Computed values

Q: What does PBEsol on HSE06 geometries give for a Cu–N defect pair (Cu_{i}–N_{O}) in α-Al2O3 (charge +1, spin 1/2, about C1 symmetry, nucleus: Cu with 1 N at 1.90 Å, 5 O at 1.96 to 2.05 Å and 2 Al at 2.22 to 2.25 Å, part of the defect and with the most spin) (remark: not checked against measurements)?
A: The quadrupole coupling eQVzz/h of ⁶³Cu is -67.9 MHz.

Q: What does HSE06 give for Cu incorporated on the Ga sublattice (CuGa) in zincblende GaP (charge -1, spin 1/2, about C1 symmetry, nucleus: Cu with 4 P at 2.29 to 2.30 Å, part of the defect and with the most spin) (remark: not checked against measurements; rough, as it's sensitive to the k-mesh)?
A: The quadrupole coupling eQVzz/h of ⁶³Cu is -58.0 MHz and the field-gradient asymmetry η is 0.85.